First-principles data

With rev-vdW-DF2, we obtain for monoclinic K2Mo2Br5Cl3 (space group #5) a calculated minimum direct band gap of 0.81 eV.

With r2SCAN, we obtain for hexagonal Hf9Ni4Ge (space group #194) a magnetization M of 0.00 Bohr magnetons per atom.